Formula; Symmetry; System; Functional; Remark; Result
Nb₂Co₂SiGe; P4̄m2, No. 115; -; RPA@r2SCAN; -; energy of mixing from NbCoGe and NbCoSi in the F-43m structure -4.243 meV/atom
MgAs₂; -; (001)-oriented slab, t ≈ 8 Å, outermost As atoms replaced with P; LDA; -; ionization energy 4.7 eV
MgCd₆Se₃Te₄; R3m, No. 160; bismuth substitutional on cadmium (BiCd) (site 5 of 6), substituted fraction x = 1/18; BEEF-vdW; doubtful: the moment doesn't fit the electron count, so bands are partly filled on this k-mesh; "net spin moment of the cell 0.778 μB; largest spin moment on one atom 0.266 μB"
CrPd₂Au₆ (001); C2/m, No. 12; 18.2 Å thick; r²SCAN; not the ground state; "density of states within about 0.2 eV of the Fermi level 0.442 states/eV per atom; spin polarisation near the Fermi level 32.31 %; largest spin moment on one atom 3.837 μB"